Formula	Space group	Case	Functional	Result
I2Br	C2	-0.5% uniaxial strain along [100]	PBEsol+D3(BJ)	effective mass of electrons 0.72 m₀
Cr3Se4	R-3	-	r2SCAN	ΔE<sub>f</sub> -0.39 eV atom⁻¹
CaLaRh4Ge4	P4/mmm	-	HSEsol	calculated band gap 0.00 eV
Al<sub>3</sub>As<sub>2</sub>Sb	#157	-	r2SCAN	volume 25.0 Å3/atom